Simulation summary

Formula  Functional  Work of separation [J/m²]  Minimum distance across the interface d$_{min}$ [Å]  Contact potential [eV]
Ta$_{2}$Ni(101)/TiN(100) interface  r²SCAN+rVV10  3.32  1.96  1.60